Calculated properties

Al9Sb8N (P1); HSE06 hybrid DFT; calculated band gap 0.90 eV
strontium zirconium oxide (Sr4Zr4O11) (Pm); r2SCANh; volume 14.6 Å³ per atom
Ti2Ga (P63/mmc), (0001) surface; r2SCAN meta-GGA; surface energy 1.82 J/m²
Li2CuGa2 (R-3m), (01-18) surface; r2SCAN meta-GGA; work function 3.57 eV
Fe5GaAl2 intermetallic (I4/mmm); OFR2; formation energy -0.15 eV per atom
NH4PbBr3 (Pnma); r2SCAN+rVV10; volume 19.0 Å³ per atom
SnHgCuAgS4 (I-4); r2SCAN meta-GGA; bulk modulus 64 GPa
Y4TeS2 (Cmcm); r2SCAN+rVV10; net magnetic moment 0.00 μB per atom
magnesium cadmium selenide (Mg26CdSe27) (Fm-3m); r2SCANh; calculated band gap with spin-orbit coupling 2.73 eV; density 4.31 g/cm³; energy above competing phases 17 meV/atom
barium manganese oxide (BaMnO4) (Pnma), double counting: following, kelvin: 600; r2SCAN+DMFT at 600 K; magnetic ions' share of the states at the poorer edge of the gap by DMFT, taken as 0 if there is no gap or a wide band sets it 0.00 %
barium zinc niobium oxide (Ba3ZnNb2O9) (P-3m1); r2SCAN, Reuss's bound at 300 K; Reuss bulk modulus at 300 K by r2SCAN 140.2 GPa
(001) Fe5SiB2 surface (I4/mcm), slab: large; RPBE; adsorption energy of OH by RPBE -0.88 eV